First-principles data

* Si27C18O45H54 model of porous organosilicate glass (SiCOH) with two methyls for every three silicon atoms, reaction Si-CH3 + HCl → Si-Cl + CH4 of one molecule with one Si-CH3 bond, at one 1.84 Å bond picked as typical, with the attacked Si bonded to 3 O and 1 C, and the leaving C to 3 H and 1 Si at angles of 111°, 111° and 112° to the bond, in the product: r2SCAN+rVV10 (remark: the glass is a bond-switching model) QTAIM charge of the attacked Si center 3.21 e, partial charge (Bader) on the molecule's Cl -0.78 e
* a-SiCN:H (39 at.% H, Si36N22C28H54), reaction Si-H + HCl → Si-Cl + H2 of one molecule with one Si-H bond, at one 1.5 Å bond picked for a low product, with the attacked Si bonded to 1 H, 1 N and 2 C, and the leaving H to 1 Si, with the molecule beside it, before it reacts: r2SCAN+rVV10 (remark: the glass is a bond-switching model) QTAIM charge of the attacked Si center 2.83 e, net Bader charge on the departing H -0.68 e, partial charge (Bader) on the molecule's Cl -0.32 e, partial charge (Bader) on the transferred H 0.31 e